monoclinic hafnium oxide (P21/c), Mg_{Hf}-Zr_{Hf} associate, charge -1, spin 1/2, about C1 symmetry, nucleus: Zr with 7 O at 1.97 to 2.32 Å, part of the defect, 4.33 Å from the atom with the most spin | HSE (remark: this charge is never the stable one; the isotropic part is numerically unsure by about 3 MHz; the isotropic part lacks core polarization) | A(⁹¹Zr) principal value (smallest in magnitude) -0.30 MHz | ⁹¹Zr principal hyperfine coupling constant of intermediate magnitude -0.44 MHz | ⁹¹Zr principal hyperfine coupling constant of largest magnitude -0.82 MHz
C_O with added H near the a-HfO2/a-InGa3Zn2O8 interface, 1.9 Å into the a-InGa3Zn2O8 from interface 1 | HSE (remark: one site in one model; the passivant doesn't stay bonded at the defect) | total spin magnetisation in charge state +2 1 μ_B | highest Hirshfeld atomic spin density, on C, q = +2 0.32 μ_B
clean Ni(111), adsorbed product of the step N2H4 → NH2* + NH2* (N2H4 dissociates at its N-N bond), coverage 1.20 × 10¹⁴ cm⁻² | r²SCAN on r²SCAN+rVV10 geometries (remark: the product may have lower forms) | Φ_(surface+adsorbate) 4.04 eV
O3/α-quartz SiO2(10-10) with 7.6 vicinal Si–OH groups per nm², undissociated, 0.76 molecules/nm² | r²SCAN+rVV10 (remark: this method missed its lab check) | adsorption energy E_ads (negative = exothermic) -0.31 eV